Simulation summary

formula  symmetry  theory  remark  total energy with respect to the I4mm-ordered phase [meV atom⁻¹]
LaO<sub>4</sub>SrV  No. 65  HISS  doubtful: it includes the strain energy of another functional's geometry  0.675
AsCa<sub>4</sub>Cs<sub>4</sub>PSb<sub>2</sub>  No. 5  r2SCAN meta-GGA  -  -5.447